r2SCAN run on amorphous oxide with a metal composition of In:Ga:Zn = 5:1:3, O atom (of a hydroxyl; neighbours In at 2.25 Å (which has 6 O), In at 2.33 Å (5 O), In at 2.42 Å (6 O); H at 0.988 Å; 0.99 Å from the defect) at interstitial H (charge -1; as a hydroxyl; nearest metals Zn at 2.6 Å, In at 2.8 Å, In at 2.9 Å, In at 3.1 Å and In at 3.1 Å) (remark: such values missed their lab check; a learned potential made the glass; metals trap two of the electrons, and in HSE06 such forms are almost never as stable as charge +1; includes a lasting rearrangement of the glass) finished: ¹⁷O quadrupolar coupling constant C_Q = -4.83 MHz, electric field gradient asymmetry parameter = 0.75
HSE06 on r²SCAN geometries run on a-InGaZnO₄ model prepared by cooling at 3 K/ps, O atom (bonded to 2 Ga and 2 Zn; 3.76 Å from the defect) at an O vacancy (charge +2; the missing O was bonded to 2 In and 1 Ga; nearest metals In at 2.5 Å, In at 2.6 Å, Ga at 2.6 Å, Ga at 3.2 Å and Zn at 3.2 Å) (remark: such values missed their lab check; a learned potential made the glass) finished: ¹⁷O quadrupolar coupling constant C_Q = 3.65 MHz
r²SCAN with semicore states run on amorphous Ga2O3, O atom (bonded to 3 Ga at 1.81 to 1.96 Å), defect-free, quenched sample 1 (remark: such values missed their lab check; a learned potential made the glass) finished: ¹⁷O quadrupolar coupling constant C_Q = 6.08 MHz
LAK on r²SCAN geometries run on amorphous In-Zn-O with In:Zn = 1:5, O atom (bonded to 2 In and 2 Zn; 2.90 Å from the defect) at an O vacancy holding one H (charge -1; as H on metal; the missing O was bonded to 4 Zn; nearest metals Zn at 1.8 Å, Zn at 1.9 Å, Zn at 2.4 Å, Zn at 2.6 Å and Zn at 3.2 Å) (remark: such values missed their lab check; a learned potential made the glass; it may ionize in a larger cell; metals trap two of the electrons, and in HSE06 such forms are almost never as stable as charge +1; the sign means little, as η is near 1) finished: ¹⁷O quadrupolar coupling constant C_Q = 2.09 MHz